First-principles data

| Crystal | Symmetry | System | Functional | Remark | Result |
|---|---|---|---|---|---|
| MnP-type NiSi | - | (001) surface, thickness t = 5.6 Å | LDA | - | electronic density of states near the Fermi level (within about 0.2 eV) 0.621 states/eV per atom |
| HfZrP2Cl2 | Pm | sheet, 2 layers | PBE | doubtful | electron affinity (EA) 5.52 eV |
| YB₁₂ | Fm3̄m | (001) surface, thickness t = 3.7 Å | PET-OMat-S (machine-learned potential) | - | surface energy per unit area 3.15 J/m² |
| HfSiC2 | P3m1 | neutral C vacancy (next to 1 Hf and 3 Si), 32-atom cell | r2SCAN | - | average outward relaxation of the first-neighbor shell around the defect -0.003 Å; max. displacement of host atoms 0.260 Å |
| VTi₂HfO₈ | Cmm2 | Bi_Ti (site 2 of 2), 1-in-4 replacement | r2SCAN | doubtful | ΔE_sub 6.66 eV |
| W₃GeSi₅ | C2 | (001) surface, thickness t = 19.9 Å | LAK | - | E_vac − EF 4.18 eV |
| Bi₂SrO₆ | P3̄1m | (112̄0) surface, thickness t = 5.6 Å | HSE06 | - | calculated direct band gap 2.420 eV |
| RbLaO2 | R-3m | (11-20) surface, 5.6 Å film | HSE06@PBE | - | calculated band gap 2.68 eV |
| NbAlLu₄O₁₀ | Cc | V_O (q = 0) (site 4 of 10), cell size N_atoms = 32 | HSE06 | - | calculated maximum gap around the Fermi energy 2.926 eV; calculated energy gap between occupied and unoccupied states 1.655 eV |
| ordered Bi₂Se₀.₅Te₂.₅ | - | V_Te (q = 0) (site 2 of 3) in a sheet, cell size N_atoms = 20 | PBEsol | doubtful | ionization energy 4.89 eV |
| NiCoSr₂O₅ | P4/mmm | - | PBE | - | cell volume per atom 12.5 Å³/atom |
| ZrTiSi2 | P21/m | - | PET-OMAD-S (machine-learned potential) | - | Hill shear modulus 93.09 GPa; Hill-averaged Young's modulus 228.5 GPa |
| ordered Ta₀.₅Nb₀.₅W | P2/m | - | LDA | doubtful: it includes the strain energy of another functional's geometry | formation energy per atom -0.04 eV/atom |
| rock-salt HfN | - | H_N, 1-in-16 replacement | optB88-vdW | doubtful: it includes the strain energy of another functional's geometry | ΔE_sub 3.50 eV |
| W₃NbSe₈ | Pmm2 | Nb_W (q = 0) (site 1 of 3), 24-atom supercell, elemental reference states | PBEsol | doubtful: it includes the strain energy of another functional's geometry | formation enthalpy -0.90 eV |
| WSSe | P3m1 | ultrathin sheet, number of layers: 1 | r2SCAN+D3(BJ) | doubtful | electron affinity (EA) 4.12 eV |
| FeB | - | (001)-oriented slab, ≈8 Å thick, Fe → Mn substitution at the outermost Fe sites | revPBE | - | net spin moment 0.91 μB per atom |
| Ru₂TiWO₈ | Cmm2 | F_O (site 1 of 4), x_F = 12.5% | r2SCAN | doubtful: the average over energy may be far from the value at the Fermi level itself, and can even change the other way | electronic density of states near the Fermi level (within about 0.4 eV) 0.294 states/eV per atom |
| ordered In₀.₅Ga₀.₅Se₀.₇₅Te₀.₂₅ | Pm | ultrathin sheet, 2 layers thick | r2SCAN+rVV10 | doubtful | ionization energy 5.45 eV |
| Sn₂CuAuNi₄ | R3̄m | V_Ni (q = 0) (next to 1 Au, 3 Cu, 6 Ni and 4 Sn), 32-atom supercell, elemental reference states | r2SCAN | - | formation enthalpy -0.09 eV |
| TiHfC | R3m | (112̄0) surface, thickness t = 7.9 Å | LDA | - | electronic density of states near the Fermi level (within about 0.2 eV) 0.867 states/eV per atom |
| rock-salt InN | Fm-3m | (001) surface, 18.6 Å film | PET-MAD-S 1.6 (machine-learned potential) | - | surface energy per unit area 0.95 J/m² |
| GeNiSi | F4̄3m | (110) surface, thickness t = 9.8 Å | PET-OMat-S (machine-learned potential) | - | surface energy per unit area 0.94 J/m² |
| bcc Fe | - | (110) surface, thickness t = 17.7 Å | PBE | - | electronic density of states near the Fermi level (within about 0.2 eV) 0.991 states/eV per atom; DOS spin polarization near EF 26.02 %; largest local magnetic moment (spin contribution) 2.610 Bohr magnetons |